Calculated properties

Crystal	System	Method	Remark	ΔEB(Ga 1s, initial state) with respect to the pristine-film Ga average [eV]	ΔEB(Ga 1s, initial state) with respect to the same site in the defect-free cell [eV]
a-Ga₂O₃	Ga atom (bonded to 6 O; 3.82 Å from the defect) at an O vacancy holding two H (charge +2; as one H on metal and a hydroxyl; the missing O was bonded to 3 Ga; nearest metals Ga at 1.8 Å, Ga at 1.8 Å, Ga at 2.3 Å, Ga at 2.9 Å and Ga at 3.3 Å)	r2SCAN	not checked against measurements; a learned potential made the glass; without the cell's charged background, about 0.2 eV higher per unit of positive charge; with the core hole its sign may differ	-0.28	0.33
amorphous ternary oxide containing gallium and zinc in a mole ratio of 2 to 1	Ga atom (bonded to 4 O; 2.75 Å from the defect) at interstitial H (charge +1; as a hydroxyl; nearest metals Zn at 2.3 Å, Ga at 2.4 Å, Zn at 2.5 Å, Ga at 2.7 Å and Ga at 3.2 Å)	r2SCAN	not checked against measurements; a learned potential made the glass; includes a lasting rearrangement of the glass; without the cell's charged background, about 0.2 eV higher per unit of positive charge; with the core hole its sign may differ	-0.02	0.05
amorphous In-Ga oxide (In:Ga = 1:5)	Ga atom (with a share of the trapped electrons; neighbours O at 1.82, 1.92 and 2.02 Å; nearest metal Ga at 2.56 Å; 1.54 Å from the defect) at an O vacancy (charge 0; the missing O was bonded to 3 Ga; nearest metals Ga at 1.5 Å, Ga at 1.8 Å, Ga at 2.4 Å, Ga at 2.9 Å and In at 3.6 Å)	r2SCAN	not checked against measurements; a learned potential made the glass; with the core hole its sign may differ	-0.04	-0.06
amorphous In-Ga-Zn oxide (In:Ga:Zn = 5:1:3)	Ga atom (bonded to 4 O; 2.62 Å from the defect) at interstitial H (charge -1; as a hydroxyl; nearest metals Zn at 2.6 Å, In at 2.6 Å, Ga at 2.6 Å, Zn at 2.6 Å and Ga at 2.7 Å)	r2SCAN	not checked against measurements; a learned potential made the glass; it may ionize in a larger cell; metals trap two of the electrons, and in HSE06 such forms are almost never as stable as charge +1; includes a lasting rearrangement of the glass; without the cell's charged background, about 0.2 eV higher per unit of positive charge; with the core hole its sign may differ	0.44	-0.04